Relaxed structures from a DFT study of randomly placed S atoms on Al sites in NiAl (Pm-3m); 11.8 per 100 lattice sites, or 24% of the Al sites

They can include metastable forms, forms that only their symmetry keeps from distorting, and reference structures, such as a clean host or a free molecule. Many lattices were held, and may come from another functional. Learned potentials proposed many of the starting structures, and made any amorphous part.

A periodic cell (81 Al, 106 Ni and 25 S atoms), relaxed in PBEsol with the lattice free:
212
Lattice="-0.0712 -11.2996 5.81 3.1114 -5.674 -11.7069 14.8097 2.8351 2.7406" pbc="T T T"
Al 4.49 -6.974 -10.211
Ni 6.319 -5.631 -9.159
Ni 6.11 -8.397 -8.98
Ni 9.256 -5.69 -9.019
Ni 12.113 -5.699 -8.883
Ni 3.115 -8.487 -8.796
Ni 3.007 -5.626 -8.75
Al 4.885 -4.433 -7.712
Al 7.765 -4.203 -7.663
Al 4.795 -10.026 -7.566
Al 7.647 -9.906 -7.638
Al 7.683 -6.935 -7.608
Al 4.568 -12.773 -7.46
Al 10.632 -4.252 -7.54
Al 16.334 -4.159 -7.477
Al 13.502 -4.206 -7.444
Al 10.609 -7.265 -7.326
Al 13.378 -7.185 -7.332
S 4.402 -7.687 -7.199
S 16.282 -6.942 -6.786
Ni 6.277 -8.429 -6.439
Ni 6.227 -11.471 -6.261
Ni 6.239 -2.857 -6.321
Ni 8.908 -11.365 -6.152
Ni 3.465 -6 -6.248
Ni 9.201 -5.588 -6.166
Ni 6.269 -14.226 -6.092
Ni 12.039 -11.38 -6.131
Ni 17.841 -8.418 -6.074
Ni 11.961 -2.822 -6.082
Ni 14.961 -8.563 -5.97
Ni 2.808 -8.55 -5.957
Ni 8.822 -8.292 -6.009
Ni 11.984 -5.689 -6.011
Ni 14.767 -5.61 -5.998
Ni 9.114 -2.893 -5.988
Ni 3.65 -11.175 -5.929
Ni 14.947 -2.695 -5.937
Ni 3.111 -14.103 -5.819
Ni 6.68 -5.433 -5.831
Ni 12.151 -8.587 -5.661
S 4.711 -4.373 -5.365
Ni 2.88 -2.843 -5.407
S 10.656 -13.185 -4.825
Al 7.333 -9.94 -4.816
Al 7.697 -15.619 -4.691
Al 4.855 -12.782 -4.651
Al 10.108 -9.844 -4.703
Al 4.645 -15.588 -4.621
Al 7.581 -12.7 -4.572
S 6.608 -7.394 -4.609
Al 16.248 -4.359 -4.57
Al 10.637 -4.265 -4.578
Al 13.359 -4.24 -4.582
Al 13.277 -1.364 -4.572
Al 13.647 -12.452 -4.473
S 15.634 -10.151 -4.465
Al 10.434 -7.088 -4.546
S 8.174 -4.427 -4.541
Al 13.538 -7.018 -4.444
S 6.595 -1.781 -4.391
S 16.492 -1.975 -4.276
S 12.338 -10.286 -4.196
Al 2.943 -6.973 -4.09
S 4.282 -10.296 -3.919
Ni 5.081 -6.021 -3.921
S 1.893 -3.939 -3.78
S 16.544 -7.515 -3.631
Ni 8.328 -8.141 -3.505
Ni 9.164 -14.198 -3.338
Ni 14.648 -2.757 -3.279
Ni 9.271 -2.647 -3.307
Ni 6.193 -14.218 -3.242
Ni 12.057 -14.162 -3.162
Ni 3.417 -14.034 -3.206
Ni 6.13 -11.22 -3.205
Ni 17.734 -14.043 -3.078
Ni 8.724 -11.083 -3.128
Ni 12.085 -8.354 -3.065
Ni 11.908 -5.715 -3.108
Ni 11.94 -2.834 -3.113
Ni 14.798 -13.83 -2.898
Ni 5.733 -8.497 -2.885
Ni 14.736 -8.545 -2.924
Ni 9.063 -5.623 -2.934
Ni 14.802 -5.419 -2.865
Ni 14.98 -11.192 -2.688
Ni 3.041 -8.86 -2.692
Ni 2.825 -11.444 -2.629
Ni 3.05 -2.531 -2.575
Ni 5.785 -2.516 -2.465
Ni 11.146 -10.623 -2.38
Ni 3.26 -5.167 -2.404
S 5.408 -4.721 -2.199
S 9.568 -9.214 -2.054
Al 10.397 -12.773 -1.775
Al 7.547 -12.67 -1.734
Al 13.193 -12.569 -1.618
Al 7.203 -9.871 -1.57
Al 7.341 -6.975 -1.602
Al 10.511 -7.011 -1.619
Al 10.433 -4.161 -1.616
Al 13.109 -4.217 -1.593
Al 7.647 -4.136 -1.624
Al 7.772 -1.47 -1.606
Al 10.518 -1.41 -1.587
Al 13.277 -1.42 -1.641
Al 16.458 -12.671 -1.537
Al 13.245 -9.86 -1.472
Al 4.351 -7.108 -1.501
Al 1.624 -7.043 -1.51
Al 13.388 -7.042 -1.526
S 15.452 -3.721 -1.474
Al 1.377 -9.918 -1.372
Al 16.201 -6.978 -1.401
Al 1.361 -1.264 -1.385
Al 4.51 -10.139 -1.305
Al 1.436 -4.186 -1.306
S 3.872 -13.102 -1.244
S 16.394 -10.148 -1.142
S 4.386 -1.849 -0.967
Ni 9.153 -10.915 -0.631
Ni 5.785 -0.194 -0.465
Ni 8.975 -5.682 -0.278
Ni 14.846 -0.118 -0.252
Ni 5.91 -8.45 -0.156
Ni 3.163 -0.001 -0.222
Ni 11.897 0.137 -0.247
Ni 9.283 0.214 -0.202
Ni 14.738 -11.284 -0.147
Ni 14.915 -8.607 -0.121
Ni 8.971 -8.371 -0.103
Ni 11.863 -8.417 -0.098
Ni 11.863 -5.653 -0.092
Ni 5.865 -5.544 -0.134
Ni 14.748 -5.457 -0.132
Ni 11.826 -2.833 -0.083
Ni 11.669 -11.357 -0.015
Ni 2.95 -8.566 -0.003
Ni 9.037 -2.798 -0.044
Ni 6.315 -2.689 0.02
Ni 6.074 -11.358 0.088
Ni 2.845 -11.349 0.074
Ni 2.914 -5.674 0.065
Ni 2.698 -2.723 0.11
Ni 14.418 -2.696 0.178
S 13.539 1.265 0.88
S 9.739 -12.263 0.998
Al 7.581 -9.87 1.216
Al 7.445 -7.06 1.235
Al 7.617 1.275 1.242
Al 13.291 -9.909 1.305
Al 10.404 -9.79 1.313
Al 4.484 -7.092 1.306
Al 13.376 -7.054 1.265
Al 10.387 -6.994 1.32
Al 7.549 -4.327 1.262
Al 10.356 -4.3 1.326
Al 4.443 -4.195 1.287
Al 10.515 -1.287 1.294
Al 4.446 -9.926 1.401
Al 1.429 -4.262 1.443
Al 13.208 -4.305 1.413
Al 4.531 -1.445 1.385
Al 16.156 -10.043 1.488
Al 1.354 -9.844 1.451
Al 1.453 -7.076 1.467
Al 10.681 1.402 1.541
Al 1.31 -12.644 1.553
Al 4.261 -12.602 1.638
S 7.512 -1.589 1.6
S 13.361 -1.705 1.871
Ni 5.999 -8.498 2.615
Ni 8.985 -8.423 2.634
Ni 9.04 -2.709 2.627
Ni 11.792 -11.266 2.738
Ni 6.239 -11.2 2.72
Ni 11.91 -8.391 2.686
Ni 3.08 -5.723 2.709
Ni 6.023 -5.638 2.651
Ni 14.836 -5.59 2.681
Ni 14.963 -2.952 2.694
Ni 11.665 -2.859 2.741
Ni 6.034 -2.802 2.671
Ni 14.737 0.152 2.735
Ni 14.695 -11.349 2.783
Ni 2.926 -8.498 2.795
Ni 14.741 -8.454 2.75
Ni 8.852 -5.689 2.841
Ni 11.813 -5.625 2.832
Ni 2.713 -11.18 2.876
Ni 8.991 -11.163 2.904
Ni 11.979 -0.3 3.114
Al 4.483 -9.899 4.083
Al 13.298 -9.862 4.096
Al 4.538 -7.156 4.081
Al 10.492 -9.716 4.168
Al 7.489 -7.325 4.165
Al 10.423 -7.067 4.206
Al 13.33 -7.019 4.15
Al 13.354 -4.161 4.153
S 7.351 -4.759 4.265
Al 10.329 -4.199 4.255
Al 1.383 -9.812 4.365
S 7.432 -10.37 4.471
Ni 11.922 -5.611 5.48
Ni 14.718 -5.602 5.647
Ni 5.889 -8.385 5.704
Ni 14.629 -8.357 5.721
Ni 11.932 -8.433 5.791
Ni 9.299 -8.36 5.926
Al 13.26 -6.909 7.232

A periodic cell (81 Al, 106 Ni and 25 S atoms), relaxed in PBEsol with the lattice free:
212
Lattice="0.0754 -5.7163 11.6806 -8.6904 8.4842 5.7376 -11.7949 -8.5994 -3.0086" pbc="T T T"
Ni -11.94 -8.527 -2.739
S -12.555 -6.763 -1.472
Al -10.216 -7.212 -1.354
Ni -8.753 -2.783 -0.092
Ni -5.991 -2.844 -0.056
Ni -11.927 -8.605 -0.032
Ni -8.765 -5.924 0.008
Ni -14.85 -5.729 0.126
Ni -11.672 -6.011 0.412
Ni -11.153 -3.538 0.454
Al -7.332 -4.321 1.339
Al -13.163 -1.502 1.27
Al -10.339 -1.403 1.284
Al -13.444 -7.331 1.412
Al -4.542 -4.291 1.436
Al -4.471 -1.493 1.385
Al -10.247 -7.399 1.548
Al -13.248 -4.391 1.455
Al -16.03 -4.203 1.523
Al -7.418 -1.558 1.543
Al -1.67 -1.304 1.455
S -10.579 -4.799 2.118
S -4.432 1.395 2.06
Ni -17.764 -0.007 2.622
Ni -8.652 -5.758 2.714
Ni -9.19 -2.999 2.702
Ni -17.77 -2.575 2.656
Ni -11.816 -0.044 2.7
Ni -14.734 -5.733 2.763
Ni -2.967 -2.931 2.816
Ni -14.524 -2.819 2.828
Ni -11.804 -2.798 2.824
Ni -14.564 -0.051 2.827
Ni -8.82 -8.754 2.886
Ni -11.977 -8.735 2.873
Ni -5.857 -2.896 2.947
Ni -8.96 -0.246 2.893
Ni -5.845 -0.189 2.936
Ni -12.086 -6.16 2.966
Ni -5.991 -5.683 2.996
Ni -3.103 -0.135 2.994
Ni -5.688 2.935 3.127
S -12.748 2.004 3.281
Ni -11.103 3.413 3.371
S -8.997 3.601 3.584
S -9.742 -7.101 4.188
Al -13.125 -4.401 4.229
Al -16.155 -1.481 4.18
Al -16.081 1.276 4.233
Al -10.215 1.326 4.163
Al -13.206 4.347 4.18
Al -10.357 -10.118 4.267
Al -7.261 -7.258 4.334
Al -4.323 -4.335 4.342
Al -13.175 -1.441 4.284
Al -7.345 1.261 4.276
S -15.657 -4.492 4.409
S -6.921 -4.251 4.389
Al -7.51 -1.582 4.353
Al -4.416 -1.548 4.386
Al -1.556 -1.515 4.39
Al -18.991 -1.419 4.37
Al -10.489 -1.326 4.375
Al -4.405 1.31 4.485
S -13.042 -7.325 4.565
S -6.612 4.265 4.683
S -9.771 -3.861 4.85
Ni -12.459 0.781 5.035
Ni -8.909 -8.652 5.61
Ni -11.736 -3.097 5.582
Ni -14.514 2.714 5.559
Ni -11.796 5.656 5.645
Ni -11.806 -11.584 5.687
Ni -14.588 -2.914 5.651
Ni -14.738 -0.135 5.687
Ni -8.795 0.035 5.693
Ni -8.951 2.63 5.711
Ni -14.658 -8.74 5.819
Ni -11.808 -8.702 5.789
Ni -14.614 -5.875 5.842
Ni -11.792 -5.885 5.842
Ni -8.921 -5.893 5.844
Ni -5.956 -5.683 5.821
Ni -5.791 -2.938 5.826
Ni -17.569 -2.797 5.787
Ni -17.457 -0.15 5.833
Ni -5.968 -0.093 5.771
Ni -11.651 3.1 5.806
Ni -3.032 -2.956 5.887
Ni -0.11 -2.88 5.893
Ni -3.016 -0.212 5.851
Ni -5.955 2.558 5.865
Ni -8.628 6.043 5.918
Ni -9.41 -2.336 6.331
S -10.014 4.506 6.335
Al -10.653 1.261 6.846
S -18.321 -4.546 6.91
Al -13.06 -1.392 6.962
Al -10.297 -10.016 7.146
Al -13.124 -4.367 7.102
Al -7.315 -1.471 7.139
S -4.585 1.111 7.066
Al -13.178 -10.167 7.181
Al -7.437 -7.297 7.173
Al -16.097 -7.23 7.25
Al -4.48 -7.164 7.248
Al -15.953 -4.385 7.18
Al -1.62 -4.352 7.231
Al -7.481 -4.255 7.168
Al -19.167 -1.602 7.157
Al -15.987 -1.574 7.188
Al -15.976 1.293 7.174
Al -13.274 1.392 7.193
Al -13.192 -7.264 7.305
Al -10.314 -7.317 7.283
Al -10.287 -4.432 7.266
Al -4.375 -1.564 7.336
Al -1.533 -1.582 7.346
Al -7.216 4.286 7.311
Al -4.494 -4.358 7.427
Al -7.581 1.47 7.377
S -9.925 -0.822 7.756
Ni -9.494 3.307 7.995
Ni -11.492 -11.775 8.321
Ni -11.303 -2.485 8.267
Ni -6.079 -5.87 8.494
Ni -17.545 -2.984 8.497
Ni -5.584 2.595 8.49
Ni -14.763 -8.651 8.594
Ni -11.828 -8.741 8.62
Ni -8.827 -5.86 8.568
Ni -14.669 -5.82 8.59
Ni -14.574 -3.042 8.636
Ni -6.004 -2.748 8.643
Ni -14.572 -0.159 8.596
Ni -11.832 -0.018 8.624
Ni -5.834 -0.002 8.599
Ni -11.816 2.714 8.595
Ni -8.875 5.749 8.56
Ni -8.846 -11.478 8.728
Ni -5.943 -8.597 8.662
Ni -11.652 -5.87 8.719
Ni -2.878 -5.813 8.652
Ni -8.752 -2.863 8.733
Ni -8.933 -8.7 8.848
Ni -17.601 -5.714 8.813
Ni -2.932 -3.016 8.848
Ni -8.33 -0.238 9.118
Ni -13.727 -10.759 9.513
S -12.601 -3.876 9.482
S -9.329 1.844 9.603
S -19.497 -4.537 9.869
Al -7.288 -4.39 9.895
Al -13.139 -1.511 9.924
Ni -4.71 -4.471 9.978
Al -16.066 -1.604 9.99
Al -16.078 -7.198 10.127
Al -7.354 -7.174 10.107
Al -4.511 -7.055 10.081
Al -13.217 -7.027 10.105
Al -1.279 -4.525 10.082
Al -16.034 -4.399 10.11
Al -10.091 -4.385 10.075
Al -13.128 1.338 10.116
Al -10.214 4.217 10.118
Al -7.247 -10.038 10.193
Al -10.246 -7.161 10.222
Al -4.353 -1.509 10.164
Al -10.202 -1.311 10.261
S -6.874 -1.33 10.297
Al -7 1.447 10.262
S -9.727 -10.113 10.446
S -12.658 -9.229 10.628
S -3.169 -3.578 11.181
Ni -2.983 -5.822 11.459
Ni -11.66 -5.661 11.538
Ni -8.854 -2.967 11.509
Ni -17.443 -2.907 11.51
Ni -14.754 -2.9 11.527
Ni -11.593 -2.943 11.46
Ni -14.584 -0.224 11.544
Ni -14.623 -8.676 11.556
Ni -17.447 -5.855 11.625
Ni -14.644 -5.841 11.584
Ni -11.91 -0.229 11.582
Ni -8.77 2.65 11.563
Ni -11.765 2.777 11.593
Ni -5.966 -5.931 11.698
Ni -8.376 -0.304 11.714
Ni -8.589 -5.679 11.795
Ni -5.665 -0.131 11.785
S -6.96 -4.046 12.138
S -13.222 -1.708 12.561
Al -10.275 1.194 12.748
Al -13.211 -4.369 12.751
S -18.574 -4.21 12.878
Al -10.201 -1.496 12.946
Al -15.972 -4.391 13.018
Al -10.277 -4.313 13.027
Al -16.146 -1.517 13.004
Al -15.973 -7.166 13.068
Al -7.144 1.29 13.141
Al -4.244 -1.497 13.161
Al -7.141 -1.531 13.305
Ni -8.11 -3.626 13.893
Ni -8.891 2.576 14.152
Ni -8.856 -0.008 14.369
Ni -11.64 0.05 14.442
Ni -14.694 -2.97 14.488
Ni -5.649 -0.058 14.642
Al -10.147 1.292 15.934
Al -7.419 1.522 15.861
